Computed values

r2SCAN predicts that KInTe in Pnma has a shear modulus of 7 GPa and a Young's modulus of 18 GPa. r2SCAN gives a (118)-oriented TiPt7BeSi surface in I4mm a surface energy of 1.9 J/m². r2SCAN gives ZnAl4ON4 in R3m a formation energy of -1.6 eV per atom. r2SCAN predicts that a (30-31)-oriented kagome FeSn surface has a surface energy of 1.1 J/m².